Calculated properties

A surface Si atom (bonded to 4 Ni and Si, and to I of the adsorbate; level with the adsorbate-free surface's top heavy atom) beside intact adsorbed SiI4 on bare NiSi (010) substrate (Pnma axes, b < a, c) (coverage 0.89 per nm²) was studied in RPBE ΔSCF on r2SCAN+rVV10 geometries (remark: its lab check passed, but had no case like this; the thin slab distorts; the surface is metastable, as it has a lower form; partly dissociated, with a bond stretched by over 18%; at best metastable, as a reacted form is lower), where its binding energy of the Si 2p3/2 photoemission line (zero at the Fermi level, calibrated using one measured line) equals 99.81 eV and its ΔEB(Si 2p3/2) relative to the substrate line equals 0.14 eV.

A Si atom (in a molecule with no bond to the surface; bonded to N and 3 C) of intact adsorbed SiMe3(NEt2) on amorphous Al2O3 with 7.2 OH per nm² (coverage 0.90 per nm²) was studied in PBEsol ΔSCF on r2SCAN+rVV10 geometries (remark: its lab check passed, but had no case like this; one small patch, and a learned potential made the glass; the surface is metastable, as it has a lower form), where its Si 2p3/2 BE (vs. E_vac of the adsorbate-free surface, one-point calibration to experiment) equals 105.61 eV.

Within PBEsol ΔSCF on r2SCAN+rVV10 geometries, a Si atom (in Cl3Si; bonded to 3 Cl, and to Ge of the surface) of the adsorbed product of the step Ge-H* + SiCl4 → Ge-SiCl3* + HCl on (2×1)-reconstructed Ge(100) surface with each dimer atom capped by one H (coverage 0.78 per nm²) (remark: its lab check passed, but had no case like this; the product may have lower forms) is found to have a Si 2p3/2 BE (vs. E_vac of the adsorbate-free surface, one-point calibration to experiment) of 106.79 eV.

A Si atom (in SiH; bonded to H, and to 3 Co of the surface) of the adsorbed product of the step SiH3* → SiH2* + H* (earlier: SiH4 dissociates at its bond to H) on bare (0001)-oriented cobalt surface (coverage 1.19 per nm²) was studied in RPBE ΔSCF on r2SCAN+rVV10 geometries (remark: its lab check passed, but had no case like this; the product may have lower forms), where its binding energy of the Si 2p3/2 photoemission line (zero at the Fermi level, calibrated using one measured line) equals 99.36 eV.

Within r2SCAN ΔSCF on r2SCAN+rVV10 geometries, a surface Si atom (bonded to 3 Co and 3 Si, and to O of the adsorbate; 0.1 Å below the adsorbate-free surface's top heavy atom; one of 3 alike) beside intact adsorbed Ti(OMe)4 on Si-terminated bare CoSi₂(111) surface (outermost trilayer Si-Co-Si) (coverage 0.91 per nm²) (remark: its lab check passed, but had no case like this) is found to have a binding energy of the Si 2p3/2 photoemission line (zero at the Fermi level, calibrated using one measured line) of 99.73 eV, a ΔEB(Si 2p3/2) relative to the substrate line of 0.34 eV, a ΔBE_initial(Si 2p3/2) vs. substrate peak of 0.27 eV and a ΔBE_final(Si 2p3/2) vs. substrate peak of 0.07 eV.

Within r2SCAN ΔSCF on r2SCAN+rVV10 geometries, a surface Si atom (bonded to H and 3 N; 0.3 Å below the adsorbate-free surface's top heavy atom) beside intact adsorbed SiHMe3 on bare (0001) face of beta-Si₃N₄ (coverage 0.67 per nm²) (remark: its lab check passed, but had no case like this; the surface is metastable, as it has a lower form; at best metastable, as a reacted form is lower) is found to have a Si 2p3/2 BE (vs. E_vac of the adsorbate-free surface, one-point calibration to experiment) of 106.88 eV, a ΔEB(Si 2p3/2) relative to the substrate line of 0.07 eV, a ΔBE_initial(Si 2p3/2) vs. substrate peak of 0.17 eV and a ΔBE_final(Si 2p3/2) vs. substrate peak of -0.10 eV.

Within HSE06 ΔSCF on r2SCAN+rVV10 geometries, a Si atom (in C10H28GeO2SbSi2; bonded to 3 C and Sb; one of 2 alike) of the adsorbed product of the step O-Ge(OEt)3* + Sb(SiMe3)3 → O-Ge(OEt)2(Sb(SiMe3)2)* + SiMe3(OEt) (earlier: Ge(OEt)4 binds at O-H and loses OEt as EtOH) on α-cristobalite SiO₂(101) slab with single (Q3) silanols at a coverage of 4.9 nm⁻² (coverage 0.61 per nm²) (remark: its lab check passed, but had no case like this; the product may have lower forms; less sure, as electrons probably drifted into a level that the hole pulls down) is found to have a Si 2p3/2 BE (vs. E_vac of the adsorbate-free surface, one-point calibration to experiment) of 105.88 eV and a ΔEB(Si 2p3/2) relative to the substrate line of -2.81 eV.

Within r2SCAN ΔSCF on r2SCAN+rVV10 geometries, a Si atom (in SiH3; bonded to 3 H, and to O of the surface) of reacted Si2H6 (split into SiH3 (on O) and SiH3 (on La)) on clean h-La₂O₃(0001) surface (coverage 0.83 per nm²) (remark: its lab check passed, but had no case like this; other products may be lower; a little less sure, as it converged slowly) is found to have a Si 2p3/2 BE (vs. E_vac of the adsorbate-free surface, one-point calibration to experiment) of 105.83 eV.